Q: What does r²SCAN give for a two-dimensional crystal of BiSbS$_{3}$ (+0.8% biaxial strain in its plane) (remark: doubtful)?
A: The electron affinity is 5.42 eV.

Q: What does PW91 give for LiCaIn2 [F-43m]?
A: The average volume per atom is 24.6 Å³ per atom.